[r2SCAN+U] rubidium zinc nickel fluoride Rb3ZnNi2F9 (space group #164): average Rb Bader charge = 0.90 e, average Zn Bader charge = 1.52 e, average Ni Bader charge = 1.49 e, average F Bader charge = -0.80 e
[r2SCAN] KPr(CO3)2 (space group #15): CBM effective mass = 1.40 m₀
[r2SCAN] ordered YPt2In0.5Al0.5 (space group #164): interband ε2 at 0.5 eV = 77, interband ε2 at 0.75 eV = 53, interband ε2 at 1 eV = 29, interband ε2 at 1.25 eV = 24, interband ε2 at 1.5 eV = 18, interband ε2 at 2 eV = 13
[r2SCAN+rVV10] Cs2RbBi2Cl9 (space group P321): main component Vzz of the EFG tensor at Cs = 1.76 ×10²¹ V/m², Cs quadrupolar asymmetry parameter ηQ = 0.00, magnitude of e²qQ/h at the Cs site = 0.146 MHz, highest pure quadrupole resonance frequency of cesium = 0.031 MHz, main component Vzz of the EFG tensor at Rb = 0.49 ×10²¹ V/m², Rb quadrupolar asymmetry parameter ηQ = 0.00
[r2SCAN] silver copper indium chloride AgCuInCl6 (space group #5): atomic volume = 23.2 Å3/atom
[r2SCAN] Mg3Ag2Ga9 (space group Immm): second-order elastic constant C44 = 20.5 GPa, second-order elastic constant C55 = 10.7 GPa, second-order elastic constant C66 = 13.8 GPa
[r2SCAN] SrCaSi (space group Pnma): energy separation between the two highest valence bands = 0.00 eV
[r2SCAN] Sr3H5Br (space group #63): average Sr Bader charge = 1.51 e, average H Bader charge = -0.74 e, average Br Bader charge = -0.83 e
[r2SCAN+U] KMn(HSO4)(SO4)·2H2O (space group #1): formation energy per atom = -1.58 eV/atom
[r2SCAN] francium sodium mercury fluoride FrNaHgF6 (space group #149): distance between the nearest mercury and fluorine atoms = 2.08 Å, distance between the nearest sodium and fluorine atoms = 2.31 Å, distance between the nearest francium and fluorine atoms = 3.04 Å
[r2SCAN] cesium barium osmium oxide Cs2BaOs3O12 (space group #166): number of 2p electrons per oxygen atom in filled states = 4.8, occupied O 2p band centre relative to EF = -4.23 eV
[r2SCAN+U] yttrium manganese gallium oxide YMnGaO5 (space group #55): depth of the other spin channel's band edge below the valence band maximum = 0.06 eV, width of the fully spin-polarized energy window above the CBM = 0.41 eV
[r2SCAN] ordered Ta0.5Nb0.5 (space group #221): unscreened plasma frequency = 8.93 eV, √⟨v_F²⟩ = 6.46 ×10⁵ m/s, product of electrical resistivity ρ and carrier mean free path λ = 4.18 ×10⁻¹⁶ Ω m²
[r2SCAN+U] BaCo2Si2O7 (space group #15): B/G ratio = 1.75, P-wave velocity VP = 5.12 km s⁻¹, transverse sound velocity = 2.91 km s⁻¹, mean sound speed = 3.24 km s⁻¹, Debye temperature = 407 K, κph,min = 1.1 W/(m K)
[r2SCAN+rVV10] ordered ZrBr0.5Cl2.5 (space group #38): distance between the nearest zirconium and chlorine atoms = 2.53 Å, distance between the nearest zirconium and bromine atoms = 2.71 Å
[r2SCAN+rVV10] AlVTe2O8 (space group #14): number of 3p electrons per aluminum atom in filled states = 0.7, Al 3p-band center vs. VBM (occupied states) = -4.15 eV, number of 3d electrons per vanadium atom in filled states = 2.9, V 3d-band center vs. VBM (occupied states) = -3.37 eV, number of 5s electrons per tellurium atom in filled states = 1.4, Te 5s-band center vs. VBM (occupied states) = -7.95 eV